Computed values

Re3 S4 Sn1 Te4 (R3m), Se replacing S (next to 3 Re), 1 in 16 by hybrid DFT (HSE06) (remark: doubtful: it includes the strain energy of another functional's geometry) → ΔE_sub 0.29 eV
Mn1 O4 W1 (P-1), Cr replacing Mn, 1 in 6 by optB88-vdW (remark: doubtful: it includes the strain energy of another functional's geometry) → ΔE_sub -0.80 eV
epsilon-TiO, Na replacing Ti (6-fold site), 1 in 18 by DFT-PBEsol → ΔE_sub 1.90 eV
Ba4Sb3 (I-43d), Sr substituting for Ba, 1 in 16 by LAK (remark: doubtful: it includes the strain energy of another functional's geometry) → ΔE_sub 0.19 eV